Simulation summary

cyclic fragment cyclo[CH2CH2CH2CH2CH2] adsorbed at the Al/Cu-terminated (101) facet of θ-CuAl2; rev-vdW-DF2; ΔE_ZPE,ads: 0 eV; Bader charge on the adsorbate (net): -0.09 e; adsorption-induced work function change at a coverage of one adsorbate per 1.41 nm²: -0.13 eV; highest-frequency harmonic mode of the adsorbate: 2995 1/cm
clean Ta(110), C atom (in CH3Al; bonded to 3 H and Al) of the adsorbed product of the step AlMe2* → AlMe* + Me* (earlier: AlMe3 monomer dissociates at its bond to Me), coverage 0.81 per nm²; PBEsol ΔSCF on r2SCAN+rVV10 geometries (remark: not checked against measurements; the product may have lower forms; a charge-transfer final state, so the main line may lie higher); ΔBE(C 1s) vs. C bonded to 3 H and Al in AlMe3(g) (adsorbate-free surface work function added): -1.09 eV
C in Fd-3m, no. 227, Al–B complex (Al_C–B_C), charge -1, spin 1/2, about C3v symmetry, nucleus: C with 4 C at 1.53 to 1.55 Å, 2.57 Å from the atom with the most spin, mean of 6 alike; HSE06; smallest-magnitude principal component of the carbon-13 HFC tensor: 2.44 MHz; intermediate-magnitude principal value of the ¹³C hyperfine tensor: 3.05 MHz; largest-magnitude principal value of the ¹³C hyperfine tensor: 5.78 MHz; core contribution to A_iso(¹³C): -0.70 MHz
anatase TiO2, Y replacing Ti (Y_Ti), charge 0, spin 1/2, about C2v symmetry, nucleus: Y with 6 O at 2.12 to 2.33 Å, part of the defect, 2.33 Å from the atom with the most spin; DD-PBE0 on HSE06 geometries (remark: a lower, rearranged state exists; the isotropic part lacks core polarization); isotropic hyperfine constant a of yttrium-89: 4.38 MHz; axial component b of the ⁸⁹Y hyperfine tensor (where A∥ = a + 2b): -0.50 MHz
Al7BN8 in Cm, no. 8, Cr replacing Al (Cr_Al), an ordered alloy, on the 4b site with 4 N neighbours at a mean 1.90 Å; HSE06 (remark: this method missed its lab check); lowest stable charge state: -2 e
amorphous In-Zn-O with In:Zn = 2:1, O atom (neighbours Zn at 1.88 Å (which has 4 O), In at 2.09 Å (5 O), In at 2.13 Å (6 O); 3.49 Å from the defect) at an O vacancy (charge +2; the missing O was bonded to 3 In; nearest metals In at 2.1 Å, In at 2.5 Å, In at 2.8 Å, Zn at 3.0 Å and Zn at 3.3 Å), 1 eV broadening, energy scale calibrated to ZnO's measured peak; r2SCAN with a full core hole (remark: not checked against measurements; a learned potential made the glass; includes a lasting rearrangement of the glass); peak absorption cross section at the oxygen K edge (1st peak out of 4): 0.85 Mb; O K-edge XAS peak cross-section (peak 2 of 4): 0.79 Mb; σ_peak (O K-edge XAS, peak 3 of 4): 0.46 Mb; σ_abs at the 4th of 4 O K-edge maxima: 0.48 Mb
bare (001) surface of C54-TiSi2, surface Ti atom (bonded to 7 Si, and to 5 C of the adsorbate; 0.5 Å above the adsorbate-free surface's top heavy atom) beside reacted HfCp(NMe2)3 (split into C6H18HfN3 (on Si and Ti) and C5H5 (on Ti)), coverage 0.64 per nm²; r2SCAN+rVV10 (remark: the thin slab distorts; the surface is metastable, as it has a lower form; other products may be lower); smallest bond length d(Ti–Si): 2.58 Å; distance from Ti to its farthest bonded Si neighbor: 3.09 Å; d_min(Ti_surf–C_ads): 2.36 Å; maximum Ti–C bond distance to the adsorbate: 2.46 Å
beta-Si3N4, C–C complex (C_Si–C_Si), net spin 1 μB at charge -1 and 0 μB at charge -2, in a metastable form at charge -1; HSE06 (remark: one charge is never the lowest (negative U); such values missed their lab check); relaxation energy in charge state -1, from the equilibrium geometry of charge state -2: 0.68 eV; electron–phonon coupling strength (Huang–Rhys factor) in charge state -1, from the geometry of charge state -2: 8.3; effective vibrational quantum ħΩ at charge -1 along the generalized coordinate Q between charge states -1 and -2: 71 meV; relaxation energy in charge state -2, from the equilibrium geometry of charge state -1: 0.90 eV; electron–phonon coupling strength (Huang–Rhys factor) in charge state -2, from the geometry of charge state -1: 10; effective vibrational quantum ħΩ at charge -2 along the generalized coordinate Q between charge states -1 and -2: 78 meV